[PBEsol] orthorhombic ordered Hf₀.₂Zr₀.₂Ti₀.₆N in Imm2: mean distance from Ti to its 6 nearest neighbours = 2.165 Å